DFT results

Q: What does HISS give for Sn$_\text{Zr}$ in monoclinic ZrO$_{2}$ (net spin 1 μB at charge -1 and 0 μB at charge -2) (remark: one charge is never the lowest (negative U); such barriers missed their lab check, and real ones can be far lower)?
A: The electron capture barrier from Marcus theory (initial charge state -1) is 0.00 eV.

Task: estimate the r2SCAN+rVV10 result for the reaction O-H* + BF3 → O-BF2* + HF (first ligand exchange) on α-cristobalite SiO2(101) with 4.9 single silanols per nm² (1.63 nm² cell) (remark: charges from the smooth valence density).
Answer: atoms-in-molecules (Bader) charge on the reacting boron in the activated complex 2.48 e and atoms-in-molecules (Bader) charge on the reacting fluorine in the activated complex -0.83 e

Task: estimate the transition-state theory on PBEsol result for an adsorbed Ni monomer at a type-B step (triangular microfacet) on Ru(0001) (remark: the same calculation in r2SCAN+rVV10 missed its lab check on barriers).
Answer: k$_{hop}$,down per path (T = 25 °C) 620 s⁻¹, k$_{hop}$,down per path (T = 100 °C) 51000 s⁻¹, k$_{hop}$,down per path (T = 250 °C) 7.9e+06 s⁻¹ and k$_{hop}$,down per path (T = 400 °C) 1.3e+08 s⁻¹

Task: estimate the LDA on r2SCAN+rVV10 geometries result for a free-standing HfO$_{2}$ slab (parent phase: tetragonal P42/nmc, orientation: (101), cation layers: 5) (indexed on a 3.6 × 3.6 × 5.2 Å cell, with 1 × (O added as a peroxide) on each face per 45 Å² cell) (remark: not checked against measurements; the bare film is only metastable).
Answer: energy of the peroxide-bearing film minus that of the bare film and the O$_{2}$ consumed, per added O -0.545 eV

Task: estimate the HSE06 on r2SCAN geometries result for an In atom (bonded to 6 O; 3.75 Å from the defect) at an O vacancy (charge 0; the missing O was bonded to 2 In and 1 Ga; nearest metals In at 1.6 Å, Ga at 1.7 Å, In at 2.6 Å, In at 3.3 Å and In at 3.6 Å) in amorphous In-Ga oxide (In:Ga = 2:1) (remark: such values missed their lab check, which had only other elements; a learned potential made the glass).
Answer: ¹¹⁵In quadrupolar coupling constant C_Q -229 MHz

Task: estimate the HSE06-D3(BJ)//r2SCAN+rVV10 result for the reaction Al(THF)* + THF(g) → Al(THF)2* at a top Al atom (originally bonded to 3 F and 3 O) on fluorinated α-Al2O3(0001), with 10.2 F per nm² (in a rebuilt form of the surface, 1.37 nm² cell) (remark: not checked against measurements; a state may be metastable; the surface has many rebuilt forms, and lower ones may exist).
Answer: reaction energy of the ligand's uptake -0.37 eV

Q: What does PBEsol give for non-polar orthorhombic (Pbcn) ZrO2 with Se on 3.12% of the anion sites (stress-free, Zr32O62Se2 cell) (remark: not checked against measurements)?
A: The shortest lattice parameter of the pseudocubic cell is 5.055 angstrom, the intermediate axis length of the pseudocubic unit cell is 5.216 angstrom and the longest cell edge in the pseudocubic setting is 5.654 angstrom.

Task: estimate the ωB97M-V//r2SCAN+rVV10 result for ZnEt2 adsorbed on GaN(0001), with H on three in four of the top Ga atoms (coverage 0.95 per nm², reacted: split into ZnC2H5 (on H) and C2H5 (on Ga), 1 Zn-C bond opened) (remark: not checked against measurements; the slab has an unscreened polarization field; other products may be lower).
Answer: reactive adsorption energy from the gas (negative if exothermic) -2.18 eV